rev-vdW-DF2 gives the band of the Si-O stretch of O bonded to La and Si (mixed with the antisymmetric Si-O stretch of O bonded to La and two Si; one mode per cell) at the reacting site before the step La-O-H* + Hf(NMe2)4 → La-O-Hf(NMe2)3* + HNMe2 (earlier: LaCp3 binds at O-H and loses Cp as CpH, then H2O replaces the grafted group's Cp with OH, releasing CpH (twice)) on α-cristobalite SiO2(101) with 4.9 single silanols per nm² (1.6 nm² cell) (remark: such values missed their lab check in r2SCAN+rVV10; other bonds also changed, which the equation doesn't show) a harmonic normal-mode frequency of 986 1/cm.